## CoNi2Sn6 (Immm)
rSCAN results
DOS within ~0.2 eV of EF: 0.354 states/eV per atom

## GaZn2 (I4/mmm), on the lattice of GaAl2
GGA-PBEsol results
DOS within ~0.2 eV of EF: 0.316 states/eV per atom